When a fluorine interstitial (Fᵢ) in gold in #225 (under 1 bar each of HF and H2, if no compound forms) is calculated with RPBE on rescaled r2SCAN geometries (remark: not checked against measurements), the log₁₀ ceq (dissolved F atoms per host atom, T = 100 °C) is -42.4, the log₁₀ ceq (dissolved F atoms per host atom, T = 400 °C) is -25.3 and the log₁₀ ceq (dissolved F atoms per host atom, T = 800 °C) is -17.3. When a fluorine interstitial (Fᵢ) in tungsten carbide in #187 (under 1 bar of F2, if no compound forms) is calculated with r2SCAN+rVV10 on rescaled r2SCAN geometries (remark: not checked against measurements), the log₁₀ ceq (dissolved F atoms per host atom, T = 100 °C) is -35.9, the log₁₀ ceq (dissolved F atoms per host atom, T = 400 °C) is -22.2 and the log₁₀ ceq (dissolved F atoms per host atom, T = 800 °C) is -15.9. We ran RPBE on rescaled r2SCAN geometries on a fluorine interstitial (Fᵢ) in iridium monosilicide in #62 (F takes a site of Si and pushes that atom out, under 1 bar of F2, if no compound forms) (remark: not checked against measurements) and found that its log₁₀ ceq (dissolved F atoms per host atom, T = 100 °C) is -17.0, its log₁₀ ceq (dissolved F atoms per host atom, T = 400 °C) is -11.4 and its log₁₀ ceq (dissolved F atoms per host atom, T = 800 °C) is -8.7. We ran r2SCAN meta-GGA on a fluorine interstitial (Fᵢ) in Ti₂AlC in #194 (under 1 bar of F2, if no compound forms) (remark: not checked against measurements; beyond the dilute limit, so only a formal value) and found that its log₁₀ ceq (dissolved F atoms per host atom, T = 100 °C) is 38.8, its log₁₀ ceq (dissolved F atoms per host atom, T = 400 °C) is 19.6 and its log₁₀ ceq (dissolved F atoms per host atom, T = 800 °C) is 10.8. When a fluorine interstitial (Fᵢ) in molybdenum phosphide in #187 (under 1 bar of F2, if no compound forms) is calculated with r2SCAN meta-GGA (remark: not checked against measurements), the log₁₀ ceq (dissolved F atoms per host atom, T = 100 °C) is -13.3, the log₁₀ ceq (dissolved F atoms per host atom, T = 400 °C) is -9.5 and the log₁₀ ceq (dissolved F atoms per host atom, T = 800 °C) is -7.7.